First-principles data

Q: What does r²SCAN, against HSE06's band edges give for H at an interstitial site in orthorhombic SnBaNa (space group Imm2)?
A: The formation energy of interstitial H⁺ at the valence-band top is 0.77 eV.

Task: estimate the r²SCAN+rVV10, against HSE06's band edges result for H at an interstitial site in rhombohedral GaHgSbTe (space group R3m).
Answer: formation energy of interstitial H⁺ at the valence-band top 1.45 eV